DFT results

Zn$_{4}$AuLa$_{2}$Si$_{3}$ (space group #115) by r²SCAN → average Bader charge of La 1.52 e, average Bader charge of Au -1.05 e, average Bader charge of Zn 0.04 e, average Bader charge of Si -0.71 e
HfTi2InC (space group P4/mmm) by r²SCAN → average Bader charge of Hf 1.38 e, average Bader charge of Ti 1.26 e, average Bader charge of In -1.51 e, average Bader charge of C -2.38 e
CoWO3F2 (space group #63) by r2SCAN+U → average Bader charge of Co 1.56 e, average Bader charge of W 3.23 e, average Bader charge of O -1.08 e, average Bader charge of F -0.77 e
Os$_{2}$K$_{4}$OCl$_{10}$ (space group #139) by r2SCAN+rVV10 → average Bader charge of K 0.87 e, average Bader charge of Os 1.60 e, average Bader charge of O -0.84 e, average Bader charge of Cl -0.58 e
AuMg$_{2}$Ac (space group #63) by r²SCAN → average Bader charge of Ac 1.27 e, average Bader charge of Mg 0.95 e, average Bader charge of Au -3.17 e
Hf3N2 (space group P-3m1) by r²SCAN → average Bader charge of Hf 1.31 e, average Bader charge of N -1.96 e
UPdKSe$_{3}$ (space group #63) by r2SCAN+rVV10 → average Bader charge of K 0.82 e, average Bader charge of Pd -0.14 e, average Bader charge of U 1.93 e, average Bader charge of Se -0.87 e
tetragonal dysprosium orthoniobate by r²SCAN → average Bader charge of Dy 2.27 e, average Bader charge of Nb 2.79 e, average Bader charge of O -1.27 e
VBaSbO$_{6}$ (space group #163) by r²SCAN → average Bader charge of Ba 1.72 e, average Bader charge of V 2.38 e, average Bader charge of Sb 3.05 e, average Bader charge of O -1.19 e
C$_{14}$H$_{20}$Br$_{3}$IN$_{2}$ (space group #15) by r2SCAN+rVV10 → average Bader charge of C 0.13 e, average Bader charge of H 0.12 e, average Bader charge of N -1.36 e, average Bader charge of I 0.15 e, average Bader charge of Br -0.56 e
Ir$_{4}$Sc$_{3}$Si$_{4}$ (space group #71) by r²SCAN → average Bader charge of Sc 1.62 e, average Bader charge of Ir -1.62 e, average Bader charge of Si 0.40 e
Cr$_{3}$W$_{2}$Si (space group #166) by r²SCAN → average Bader charge of W 0.09 e, average Bader charge of Cr 0.21 e, average Bader charge of Si -0.81 e
MgIrIn2 (space group Cmcm) by r²SCAN → average Bader charge of Mg 1.57 e, average Bader charge of Ir -2.00 e, average Bader charge of In 0.22 e
RaHI (space group #129) by r2SCAN+rVV10 → average Bader charge of Ra 1.50 e, average Bader charge of H -0.73 e, average Bader charge of I -0.77 e
Cr$_{2}$Tm$_{2}$C$_{3}$ (space group #12) by r²SCAN → average Bader charge of Tm 1.67 e, average Bader charge of Cr 0.97 e, average Bader charge of C -1.76 e
K6Po2O (space group P-3m1) by r2SCAN+rVV10 → average Bader charge of K 0.75 e, average Bader charge of Po -1.50 e, average Bader charge of O -1.51 e
Rh$_{2}$MnTe$_{2}$Se$_{2}$ (space group #12) by r²SCAN → average Bader charge of Mn 1.11 e, average Bader charge of Rh 0.00 e, average Bader charge of Te 0.08 e, average Bader charge of Se -0.63 e
Pt$_{3}$RhSc$_{3}$ (space group #148) by r²SCAN → average Bader charge of Sc 1.67 e, average Bader charge of Rh -0.91 e, average Bader charge of Pt -1.36 e
PtRhMoW (space group #47) by r²SCAN → average Bader charge of W 0.79 e, average Bader charge of Mo 0.73 e, average Bader charge of Rh -0.49 e, average Bader charge of Pt -1.03 e
Ir$_{2}$Ba$_{2}$As$_{2}$N (space group #2) by r²SCAN → average Bader charge of Ba 1.30 e, average Bader charge of Ir -0.28 e, average Bader charge of As -0.44 e, average Bader charge of N -1.15 e
WNa$_{5}$O$_{4}$N (space group #36) by r²SCAN → average Bader charge of Na 0.86 e, average Bader charge of W 2.75 e, average Bader charge of O -1.38 e, average Bader charge of N -1.52 e
ZnAgPS$_{4}$ (space group #33) by r²SCAN → average Bader charge of Ag 0.47 e, average Bader charge of Zn 0.97 e, average Bader charge of P 1.48 e, average Bader charge of S -0.73 e
Ga$_{2}$AgNb (space group #123) by r²SCAN → average Bader charge of Nb 0.86 e, average Bader charge of Ag -0.53 e, average Bader charge of Ga -0.16 e
C12H21CuN2Si (space group P-1) by r2SCAN+rVV10 → average Bader charge of N -1.57 e, average Bader charge of H 0.02 e, average Bader charge of Cu 0.51 e, average Bader charge of Si 3.04 e, average Bader charge of C -0.07 e
Sr3Ag2Fe2O5Se2 (space group I4/mmm) by r²SCAN → average Bader charge of Ag 0.26 e, average Bader charge of Sr 1.58 e, average Bader charge of Fe 1.73 e, average Bader charge of O -1.34 e, average Bader charge of Se -1.01 e
Ba2TiVS6 (space group C2/m) by r²SCAN → average Bader charge of Ba 1.55 e, average Bader charge of Ti 1.84 e, average Bader charge of V 1.61 e, average Bader charge of S -1.09 e
MoCa$_{3}$N$_{4}$ (space group #31) by r²SCAN → average Bader charge of Ca 1.48 e, average Bader charge of Mo 2.18 e, average Bader charge of N -1.65 e
AuAg$_{2}$F (space group #160) by r²SCAN → average Bader charge of Ag 0.43 e, average Bader charge of Au -0.13 e, average Bader charge of F -0.74 e
AgPd$_{2}$Ca$_{6}$ (space group #71) by r²SCAN → average Bader charge of Ca 1.12 e, average Bader charge of Pd -2.30 e, average Bader charge of Ag -2.11 e
Ti$_{8}$C$_{4}$O$_{3}$ (space group #12) by r²SCAN → average Bader charge of Ti 1.57 e, average Bader charge of C -2.04 e, average Bader charge of O -1.47 e
BiAuS2 (space group P2/c) by r2SCAN+rVV10 → average Bader charge of Bi 1.36 e, average Bader charge of Au 0.15 e, average Bader charge of S -0.75 e
AuK$_{5}$P$_{2}$ (space group #194) by r2SCAN+rVV10 → average Bader charge of K 0.73 e, average Bader charge of Au -0.75 e, average Bader charge of P -1.45 e